[DFT-r2SCAN] NaAgGa2O4 (I-4): phonon thermal conductivity κ_ph in the direction where it is highest, from the Boltzmann equation with r2SCAN at 300 K = 3.49 W/mK
[DFT-r2SCAN] AlSiP (#160): phonon thermal conductivity κ_ph in the direction where it is highest, from the Boltzmann equation with r2SCAN at 300 K = 89.95 W/mK, isotropic average of the lattice thermal conductivity tensor at 300 K without isotopic disorder (phonon Boltzmann equation, r2SCAN meta-GGA) = 84.19 W/mK, four-phonon contribution to the total scattering rate of heat-carrying phonons at 300 K (BTE, r2SCAN) = 7.4 %, Λ_50 at 300 K (phonon BTE, r2SCAN) = 224.1 nm, lattice thermal conductivity along the a axis at 300 K from the Boltzmann transport equation with r2SCAN = 89.95 W/mK, b-axis lattice thermal conductivity at 300 K from the Boltzmann transport equation with r2SCAN = 89.95 W/mK